Task: estimate the HSE06 hybrid DFT result for Cu3InSb2 (I4/mmm).
Answer: calculated energy band gap 0.00 eV

Q: What does DFT (PBEsol) give for Cu2GeS2Se (Imm2) (ε_biax = +1% in the (001) plane, all other strains zero)?
A: The calculated energy band gap is 0.00 eV.

Task: estimate the DD-PBE0 result for AsTeBr (P6_3mc) (in the AsSeBr lattice).
Answer: calculated energy band gap 0.78 eV

Task: estimate the r2SCANh result for NaRuF6 (R-3).
Answer: calculated energy band gap 3.24 eV

Q: What does DFT (PBEsol) give for NaAlPH (P6_3mc) (external pressure of 2.5 GPa)?
A: The calculated energy band gap is 2.05 eV.

Q: What does mBJ give for In2GeTe (I-42d)?
A: The calculated energy band gap is 0.46 eV.

Q: What does HSE06 hybrid DFT give for Mg5HgO6 (Amm2)?
A: The calculated energy band gap is 1.43 eV.

Q: What does PBEsol+DMFT give for Nb2Ni4Al3Ge3 (I4/mmm)?
A: The calculated energy band gap is 0.00 eV.

Q: What does HSE06 hybrid DFT give for BaSiF (R-3m)?
A: The calculated energy band gap is 0.38 eV.

Task: estimate the HSE06 hybrid DFT result for YCd2NbO6 (R3).
Answer: calculated energy band gap 4.14 eV

Task: estimate the HISS result for ZrScRu2Co4C2 (I4/mmm).
Answer: calculated energy band gap 0.00 eV

Task: estimate the HSE06 hybrid DFT result for ZnTl2Cl2 (I4/mmm).
Answer: calculated energy band gap 2.85 eV

Q: What does DFT (PBEsol) give for Heusler MnCo2Ti?
A: The calculated energy band gap is 0.00 eV.

Q: What does DD-r2SCANH give for NaH2I (P2_1/m)?
A: The calculated energy band gap is 7.49 eV.

Q: What does M06-HF give for Tl2AgIrCl6 (P-3m1)?
A: The calculated energy band gap is 9.02 eV.

Q: What does RS-DDH give for scheelite-type calcium tungsten oxide (ε_biax = +1.5% in the (001) plane, all other strains zero)?
A: The calculated energy band gap is 6.75 eV.

Task: estimate the OFR2 result for Ti3Te (P6_3/mmc).
Answer: calculated energy band gap 0.00 eV

Task: estimate the r2SCAN meta-GGA result for NbV2MoB4 (Amm2).
Answer: calculated energy band gap 0.00 eV

Task: estimate the HSE06 hybrid DFT result for Ti3SnO8 (P-43m) (in the Zr3SnO8 lattice).
Answer: calculated energy band gap 3.39 eV

Q: What does DD-RSH-CAM give for Cu6SnWSe4S4 (Imm2) (+1.6% isotropic strain within the (010) plane)?
A: The calculated energy band gap is 1.80 eV.

Task: estimate the HSE03 result for FePt2Ni (P4/mmm) (+0.5% isotropic strain within the (001) plane).
Answer: calculated energy band gap 0.00 eV

Q: What does GAM give for TaMo6 (R-3m)?
A: The calculated energy band gap is 0.00 eV.

Q: What does MGGAC give for GeSeS (P2/m) (in the SiSeS lattice)?
A: The calculated energy band gap is 0.39 eV.

Task: estimate the HISS result for Ga4N2PAs (R3m) (in the Al4N2PAs lattice).
Answer: calculated energy band gap 0.00 eV

Task: estimate the PBEsol0 result for RbH2I (Pmmn).
Answer: calculated energy band gap 6.16 eV

Task: estimate the DFT (PBEsol) result for MgCdSi2S6 (R3).
Answer: calculated energy band gap 1.32 eV

Task: estimate the vdW-DF-cx result for Li2Zn3Al (R-3m).
Answer: calculated energy band gap 0.00 eV

Task: estimate the HSE06 hybrid DFT result for La2Ag3In (Cm).
Answer: calculated energy band gap 0.00 eV

Q: What does mBEEF give for CaLaCd2 (Fm-3m)?
A: The calculated energy band gap is 0.00 eV.

Q: What does DD-r2SCANH+SOC give for HgZn4Te5 (I-4)?
A: The calculated energy band gap is 1.60 eV.

Q: What does vdW-DF-cx give for GaAl2P2Sb (I-4m2) (external pressure of 2 GPa)?
A: The calculated energy band gap is 0.95 eV.

Task: estimate the DFT (PBEsol) result for Cd3STe2 (Imm2).
Answer: calculated energy band gap 0.49 eV